crystal, symmetry, case, functional, computed largest spacing between adjacent energy levels near the Fermi level [eV], computed ε(lowest unoccupied) − ε(highest occupied) [eV]
Cl6InK3, R-3, "neutral vacant Cl site, supercell size: 30 atoms", TASK, 2.698, 1.732
ZnWO4 (zinc tungstate), P2/c, "As at the W position, 1 out of 4", r2SCAN meta-GGA, 2.769, 0.000
CdPb5S6, P-3m1, "Cu at the Cd position, 1 out of 4", r2SCAN meta-GGA, 0.708, 0.000
CsMg2Cd2As3, Pmmm, -, MN15-L, 0.981, 0.981
ScSbSe2Te, P1, -, rMS-RPBEl, 0.787, 0.787
Cd4Mg2SSe5, Pm, -, HSE06 hybrid DFT, 2.056, 2.056
Al2Ga6P5Sb3, R3m, "neutral P-on-Al antisite (site 2 of 2), supercell size: 48 atoms", PBEsol0, 0.647, 0.647
Sn2Ge5Se2Te5, Cm, -, HSE06 hybrid DFT, 0.701, 0.701